Simulation summary

formula	space group	method	calculated VBM–CBM gap [eV]
Sr3Hg9TeS11	C2	HSE06	1.7